Computed values

r2SCAN+rVV10 predicts that TlGaSSe (C2/m) (uniaxial strain ∥ [100]: -3%) has an E(ε) − E(0) of 2.998 meV atom⁻¹ and a uniaxial stress (+ tensile, − compressive) of -1.194 GPa. MACE-MPA-0 (machine-learned potential) predicts that Mg2Pb2SnS5 (R3m) (-1.2% uniaxial strain along [0001]) has an E(ε) − E(0) of 0.727 meV atom⁻¹ and a uniaxial stress (+ tensile, − compressive) of -0.830 GPa. r²SCAN predicts that BaGeO3 (barium metagermanate) (R-3) (-0.5% (11-20) biaxial strain) has an E(ε) − E(0) of 0.370 meV atom⁻¹ and an average of the two in-plane principal stresses (tension taken as positive) of -0.839 GPa. r²SCAN predicts that B20 cobalt monosilicide (+3% [111] uniaxial strain, lateral dimensions fixed) has an E(ε) − E(0) of 11.60 meV atom⁻¹ and a uniaxial stress (+ tensile, − compressive) of 11.32 GPa. SevenNet-l3i5 (machine-learned potential) predicts that CsInW2O8 (P-3m1) (-3% (10-10) biaxial strain) has an E(ε) − E(0) of 4.553 meV atom⁻¹ and an average of the two in-plane principal stresses (tension taken as positive) of -1.171 GPa. r²SCAN gives PbCdSe2 (R-3m) (uniaxial strain ∥ [0001]: +1%) an E(ε) − E(0) of 0.426 meV atom⁻¹ and a uniaxial stress (+ tensile, − compressive) of 0.581 GPa. PET-MAD-S 1.6 (machine-learned potential) gives double perovskite tricalcium tungstate (applied [100]–[010] shear of +0.75%) an E(ε) − E(0) of 0.158 meV atom⁻¹ and a shearing stress of 0.537 GPa. r²SCAN gives AlNbO4 (Cmmm) (-1.5% uniaxial strain along [100]) an E(ε) − E(0) of 4.741 meV atom⁻¹ and a uniaxial stress (+ tensile, − compressive) of -9.494 GPa. PET-OMat-S (machine-learned potential) predicts that wurtzite ZnO (P63mc) (+2% uniaxial strain along [11-20]) has an E(ε) − E(0) of 1.852 meV atom⁻¹ and a uniaxial stress (+ tensile, − compressive) of 2.376 GPa. rVV10 gives alpha-anhydrous magnesium chloride (R-3m) (applied [1-100]–[11-20] shear of +5.4%) an E(ε) − E(0) of 5.358 meV atom⁻¹ and a shearing stress of 1.423 GPa. rSCAN predicts that NaCl (common salt) (+0.8% (110) biaxial strain) has an E(ε) − E(0) of 0.118 meV atom⁻¹ and an average of the two in-plane principal stresses (tension taken as positive) of 0.320 GPa. r2SCAN+SOC predicts that MoSnO4 (P213) (-1.5% (001) biaxial strain) has an E(ε) − E(0) of 1.253 meV atom⁻¹ and an average of the two in-plane principal stresses (tension taken as positive) of -0.865 GPa. HSE06 gives δ-AuSn (P63/mmc) (uniaxial strain ∥ [11-20]: +0.5%) (remark: doubtful: differences from other cells or methods may come from unequal k-meshes, smearings or other settings) an E(ε) − E(0) of 0.138 meV atom⁻¹ and a uniaxial stress (+ tensile, − compressive) of 0.394 GPa. PET-OMat-S (machine-learned potential) gives CaCu4In (F-43m) (+0.75% uniaxial strain along [001]) an E(ε) − E(0) of 0.238 meV atom⁻¹ and a uniaxial stress (+ tensile, − compressive) of 0.619 GPa. PET-OMat-S (machine-learned potential) predicts that Sc3AlN4 (R-3m) (+1% (0001) biaxial strain) has an E(ε) − E(0) of 3.158 meV atom⁻¹ and an average of the two in-plane principal stresses (tension taken as positive) of 4.636 GPa. BEEF-vdW predicts that InSnF5 (Immm) (-0.75% (001) biaxial strain) has an E(ε) − E(0) of 0.998 meV atom⁻¹ and an average of the two in-plane principal stresses (tension taken as positive) of -0.644 GPa. PBEsol predicts that GaAl2P3 (Imm2) (+1% (001) biaxial strain) has an E(ε) − E(0) of 1.612 meV atom⁻¹ and an average of the two in-plane principal stresses (tension taken as positive) of 1.265 GPa. HSE06 predicts that InGa3As3N (Pm) (uniaxial strain ∥ [001]: +1.2%) has an E(ε) − E(0) of 1.183 meV atom⁻¹ and a uniaxial stress (+ tensile, − compressive) of 1.523 GPa. PET-OMat-S (machine-learned potential) gives Ni3Ge (P63/mmc) (uniaxial strain ∥ [1-100]: +2.4%) an E(ε) − E(0) of 4.075 meV atom⁻¹ and a uniaxial stress (+ tensile, − compressive) of 4.732 GPa. PBEsol predicts that 21R-SiC (R3m) (+1.2% uniaxial strain along [1-100]) has an E(ε) − E(0) of 2.124 meV atom⁻¹ and a uniaxial stress (+ tensile, − compressive) of 5.476 GPa. LDA gives cubic perovskite CsHgF3 (under biaxial strain of -3.6% in the (111) plane, other dimensions fixed) an E(ε) − E(0) of 26.97 meV atom⁻¹ and an average of the two in-plane principal stresses (tension taken as positive) of -6.585 GPa. PBEsol gives ScInS2 (R-3m) (-1.5% (0001) biaxial strain) an E(ε) − E(0) of 3.640 meV atom⁻¹ and an average of the two in-plane principal stresses (tension taken as positive) of -1.725 GPa. vdW-DF-C09 predicts that Sr2Ca4TeSe5 (C2) (applied [100]–[010] shear of +3.38%) has an E(ε) − E(0) of 3.172 meV atom⁻¹ and a shearing stress of 1.075 GPa. SevenNet-l3i5 (machine-learned potential) gives Ge3Si7 (Imm2) (uniaxial strain ∥ [010]: -0.5%) an E(ε) − E(0) of 0.191 meV atom⁻¹ and a uniaxial stress (+ tensile, − compressive) of -0.567 GPa.